1. hexagonal TaV3Te8 [P-6m2], Vac_Te^0 center (site 2 of 4), simulation box of 36 atoms: PBEsol+DMFT largest lasting magnetic moment of any d shell in the paramagnetic regime 0.929 Bohr magnetons, largest instantaneous d-shell magnetic moment 2.091 Bohr magnetons
2. tetragonal La2Ir3NiP4 [P-4m2], V_La^0 center, simulation box of 40 atoms: PBEsol+DMFT largest lasting magnetic moment of any d shell in the paramagnetic regime 0.096 Bohr magnetons, largest instantaneous d-shell magnetic moment 1.014 Bohr magnetons
3. tetragonal MnAu7In2Sb2 [I4/mmm], V_In^0 center, simulation box of 24 atoms: PBEsol+DMFT (remark: not the ground state) largest lasting magnetic moment of any d shell in the paramagnetic regime 4.094 Bohr magnetons, largest instantaneous d-shell magnetic moment 4.165 Bohr magnetons
4. hexagonal Ba2NiAuAs2 [P-6m2], V_Ni^0 center, simulation box of 24 atoms: PBEsol+DMFT largest lasting magnetic moment of any d shell in the paramagnetic regime 0.167 Bohr magnetons, largest instantaneous d-shell magnetic moment 0.961 Bohr magnetons
5. BaCoSi [P4/nmm], (100) surface, 3.9 Å film: PBEsol+DMFT largest lasting magnetic moment of any d shell in the paramagnetic regime 0.093 Bohr magnetons, largest instantaneous d-shell magnetic moment 1.320 Bohr magnetons, mass enhancement m*/m 1.108
6. orthorhombic Hf4Zr2FeAs2 [Amm2]: PBEsol+DMFT largest lasting magnetic moment of any d shell in the paramagnetic regime 0.298 Bohr magnetons, largest instantaneous d-shell magnetic moment 1.765 Bohr magnetons, mass enhancement m*/m 1.091
7. trigonal Ti2CN [P3m1], substitutional vanadium impurity at the Ti site (site 6 of 6), 1/24 substitution: PBEsol+DMFT largest lasting magnetic moment of any d shell in the paramagnetic regime 1.465 Bohr magnetons, largest instantaneous d-shell magnetic moment 2.166 Bohr magnetons
8. cubic triiron silicide [Fm-3m]: PBEsol+DMFT largest lasting magnetic moment of any d shell in the paramagnetic regime 2.304 Bohr magnetons, largest instantaneous d-shell magnetic moment 2.580 Bohr magnetons
9. dhcp FeH [P63/mmc]: PBEsol+DMFT largest lasting magnetic moment of any d shell in the paramagnetic regime 1.478 Bohr magnetons, largest instantaneous d-shell magnetic moment 2.201 Bohr magnetons
10. orthorhombic Cu3InO6 [Cmmm], Cd_Cu center (4-fold site), 1/9 substitution: PBEsol+DMFT largest lasting magnetic moment of any d shell in the paramagnetic regime 0.374 Bohr magnetons, largest instantaneous d-shell magnetic moment 0.997 Bohr magnetons
11. C40 chromium disilicide [P6_222], S_Si center, 1/18 substitution: PBEsol+DMFT largest lasting magnetic moment of any d shell in the paramagnetic regime 0.258 Bohr magnetons, largest instantaneous d-shell magnetic moment 1.866 Bohr magnetons
12. MnSb4Se7 [C2/m], neutral Sb vacancy (6-fold site), 36-atom cell: PBEsol+DMFT (remark: not the ground state) largest lasting magnetic moment of any d shell in the paramagnetic regime 4.593 Bohr magnetons, largest instantaneous d-shell magnetic moment 4.641 Bohr magnetons
13. MnFe3B4 [Pc]: PBEsol+DMFT largest lasting magnetic moment of any d shell in the paramagnetic regime 1.409 Bohr magnetons, largest instantaneous d-shell magnetic moment 2.265 Bohr magnetons
14. trigonal LiSr3Ru2O9 [P-3], Ca_Sr center (site 1 of 2), 1/9 substitution: PBEsol+DMFT largest lasting magnetic moment of any d shell in the paramagnetic regime 1.235 Bohr magnetons, largest instantaneous d-shell magnetic moment 2.025 Bohr magnetons
15. monoclinic CrPS3Te [C2/m]: PBEsol+DMFT largest lasting magnetic moment of any d shell in the paramagnetic regime 3.181 Bohr magnetons, largest instantaneous d-shell magnetic moment 3.394 Bohr magnetons
16. Cu3Au-type MnNi3, Si_Ni center, 1/24 substitution: PBEsol+DMFT largest lasting magnetic moment of any d shell in the paramagnetic regime 3.457 Bohr magnetons, largest instantaneous d-shell magnetic moment 3.631 Bohr magnetons
17. tetragonal Fe5Co2Ni [I4/mmm], Fe_Ni^0 center, simulation box of 32 atoms: PBEsol+DMFT largest lasting magnetic moment of any d shell in the paramagnetic regime 2.213 Bohr magnetons, largest instantaneous d-shell magnetic moment 2.557 Bohr magnetons
18. VPd3Te8 [C2/m], P substituting for Te (site 1 of 3), 1 in 24: PBEsol+DMFT (remark: not the ground state) largest lasting magnetic moment of any d shell in the paramagnetic regime 2.164 Bohr magnetons, largest instantaneous d-shell magnetic moment 2.636 Bohr magnetons
19. cubic CrRh3 [Pm-3m], (111) surface plane, film 6.5 angstroms in thickness: PBEsol+DMFT largest lasting magnetic moment of any d shell in the paramagnetic regime 3.658 Bohr magnetons, largest instantaneous d-shell magnetic moment 3.890 Bohr magnetons
20. monoclinic Fe6AlGa2B6 [C2/m]: PBEsol+DMFT largest lasting magnetic moment of any d shell in the paramagnetic regime 0.746 Bohr magnetons, largest instantaneous d-shell magnetic moment 1.815 Bohr magnetons, mass enhancement m*/m 2.212
21. orthorhombic KNaCuS2 [Cmc2_1]: PBEsol+DMFT largest lasting magnetic moment of any d shell in the paramagnetic regime 0.067 Bohr magnetons, largest instantaneous d-shell magnetic moment 0.477 Bohr magnetons, mass enhancement m*/m 1.043
22. Ni2AuZn [Pmmn], (100) surface, 8.5 Å film: PBEsol+DMFT largest lasting magnetic moment of any d shell in the paramagnetic regime 0.341 Bohr magnetons, largest instantaneous d-shell magnetic moment 0.989 Bohr magnetons
23. CrVP2O8F2 [P-1]: PBEsol+DMFT largest lasting magnetic moment of any d shell in the paramagnetic regime 2.935 Bohr magnetons, largest instantaneous d-shell magnetic moment 3.075 Bohr magnetons
24. cubic RuFe2Ga [F-43m]: PBEsol+DMFT largest lasting magnetic moment of any d shell in the paramagnetic regime 2.488 Bohr magnetons, largest instantaneous d-shell magnetic moment 2.734 Bohr magnetons